Within HISS, an O vacancy with added N near the interface of monoclinic HfO2(001) on amorphous SiO2 (0.8 Å into the monoclinic HfO2 from interface 2) (remark: one site in one model; not checked against measurements) is found to have an energy released on binding a free N atom, with the defect in charge state +1 both before and after of 3.84 eV, an energy released on binding a free N atom, with the defect in charge state 0 both before and after of 5.63 eV, an energy released on binding a free N atom, with the defect in charge state -1 both before and after of 8.49 eV and a binding energy (positive if bound) relative to a free N atom (Fermi level at the CBM of monoclinic HfO2) of 8.49 eV.